Simulation summary

Crystal	Symmetry	Case	Theory	Remark	ΔE_sub [eV]
intermetallic La8Rh5Co	I-4	point defect Ru_Rh (site 1 of 2), 1 in 10	DFT-PBEsol	-	1.21
hafnium titanium oxide (Hf3TiO8)	Pm	point defect Zr_Hf (site 3 of 3), 1 in 12	DFT-r2SCAN	doubtful: two programs disagree under PBEsol	0.09
Ba3NF3	P2_1/m	point defect P_N, 1 in 4	DFT-HSE06	-	-0.93
hafnium indium antimonide (Hf6InSb)	Pm-3	point defect Pb_Sb, 1 in 4	DFT-r2SCAN	-	0.91
Ga4NPAs2	Amm2	point defect Sb_As, 1 in 8	DFT-r2SCAN	-	1.12
famatinite-type Cu3AsSe4	-	point defect Ag_As, 1 in 4	DFT-HSE06	doubtful: it includes the strain energy of another functional's geometry	1.87
nickel indium telluride (Ni5InTe)	P4/mmm	point defect Se_Te, 1 in 4	OFR2	doubtful: it includes the strain energy of another functional's geometry	-0.09
Nb2TiSiC4	P3m1	substitutional vanadium impurity at the niobium site (site 2 of 2), 1 in 8	DFT-r2SCAN	-	0.02